Na3LaHo2Se6 (No. 12) by r2SCAN+rVV10 => La 5d orbital occupancy per atom 1.8, La 4f orbital occupancy per atom 0.2, VBM-referenced center of mass of the occupied La 4f partial DOS -0.92 eV, Ho 5d orbital occupancy per atom 1.8, Se 4p orbital occupancy per atom 4.9, VBM-referenced center of mass of the occupied Se 4p partial DOS -1.51 eV